First-principles data

Cu(CO)2⁻ formation through loss of neutral CO in DEA to gaseous Cu(CO)3; PBE0-D3(BJ)//ωB97X-D3(BJ) (remark: not checked against measurements); thermochemical reaction threshold ΔE(0 K): 0.03 eV
the reactant complex of the gas-phase protolysis TiI4 + N2H4 → Ti(NH2NH)I3 + HI, singlet; ωB97M-V//ωB97X-D3(BJ) (remark: not checked against measurements); ΔH_298 with respect to the isolated reactants: -86.4 kJ mol⁻¹
rocksalt-structured AlN with 6.25% of its cation sites taken by Zn and 2.08% by Mo, 0 GPa, Al44Zn3MoN48 quasirandom supercell, single configuration; r2SCAN+rVV10; volume per cation site: 16.76 Å³
the reaction CH3C* → CH3* + C* on Co/Si-terminated CoSi(100); harmonic transition-state theory on rev-vdW-DF2 (remark: this method missed its lab check on barriers); log10(kf/s⁻¹) at 200 °C: -8.5; log10(kf/s⁻¹) at 300 °C: -4.7; log10(kf/s⁻¹) at 400 °C: -2.0
Cl on S's site in free-standing monolayer WS2 (2H) under 4% biaxial tension; HSE06 (remark: a shallow level, mostly set by the cell's size; depends on the cell's size; such values missed their lab check); (+/0) donor level above the valence band: 0.88 eV; donor ionization energy (+/0): 0.50 eV; position of the +1/0 defect transition level relative to E_vac: -5.01 eV
a free-standing (101) film of 5 cation layers cut from monoclinic (P21/c) ZrO2, bare; one-shot HSE06 on r2SCAN+rVV10 orbitals and geometries (remark: not checked against measurements); surface formation energy (mean of both faces): 1.56 J m-2; relative energy with the bulk monoclinic (P21/c) phase set to zero: 806.9 meV per cation
Si-Sn bond breaking by HF2⁻(aq) in SiGeSn modeled as a Si(OH)3-SnH3 cluster, 3 added explicit waters, c(etchant) = 1 mol/L, along the associative path; ωB97M-V/SMD//B3LYP-D4 (remark: this method missed its lab check); Gibbs energy change ΔG for forming the prereaction complex from the separated reactants at 25 °C: 7.8 kJ mol⁻¹; first transition-state free energy referenced to the reactants at infinite separation (silicon–fluorine bond formation, 25 °C): 38.5 kJ mol⁻¹; ΔG for forming the first intermediate, an adduct, from the separate reactants at 25 °C: 22.2 kJ mol⁻¹; G(INT2) − G(separated reactants) at 25 °C (bond broken, new group on the center): -25.1 kJ mol⁻¹; free energy of the H-transfer transition state TS3 relative to the isolated reactants at 25 °C: -15.8 kJ mol⁻¹; ΔG(separated reactants → product complex) at 25 °C: -93.6 kJ mol⁻¹
reaction MoO2(acac)2* → MoO2(CH3C(O)CC(CH3)O)(acac)* + H* on Mo(110), acac: acetylacetonate; rev-vdW-DF2 (remark: this method puts whole depositions too far uphill; close to its periodic image, so may depend on the cell's size); surface reaction energy ΔE, each adsorbate in its own cell: -1.16 eV